Simulation summary

We ran r2SCAN on interstitial O (Oᵢ) in trigonal NTi₆ in P3̄1m, trigonal and found that its O–host binding energy for a single guest atom is 6.16 eV, its relaxation volume of one O interstitial is 2.0 Å^3 and its ΔM_tot of the cell on adding one O atom is 0.00 μ_B.
We ran r2SCAN on Hf3AlB8 in P6/mmm and found that its crystallographic density Dx is 9.40 g cm⁻³, its energy relative to competing phases is 60 meV per atom and its cohesive energy of the solid is 6.78 eV per atom.
When Y3ZrO6 in R-3 is calculated with HSE06, the computed band-gap energy is 0.44 eV.
When F at the O position (F_{O}) in orthorhombic O₃Sn₂Sr in Pcca, orthorhombic is calculated with the study of a defect in HSE06 (with r2SCAN+rVV10's lattice and size correction), the HSE06 acceptor ionisation energy of the defect, measured from the top of the valence band is 2.37 eV, the HSE06-calculated depth ΔE of the deepest defect level from the closer of Ec and Ev is 1.14 eV and the HSE06 donor transition level of the dopant below the conduction-band minimum is 1.14 eV.